With r²SCAN, we obtain for an O atom (bonded to 2 In and 2 Ga; to 1 In and 2 Ga without the defect; 3.84 Å from the defect) at interstitial H (charge -1; as a hydroxyl; nearest metals In at 2.4 Å, In at 2.5 Å, Zn at 2.6 Å, Zn at 2.8 Å and Ga at 3.1 Å) in amorphous InGaZnO4 of low density (5.24 g/cm³) (remark: such values missed their lab check; a learned potential made the glass; metals trap two of the electrons, and in HSE06 such forms are almost never as stable as charge +1; includes a lasting rearrangement of the glass) a quadrupole coupling C_Q of ¹⁷O of -4.68 MHz and a field-gradient asymmetry η of 0.40.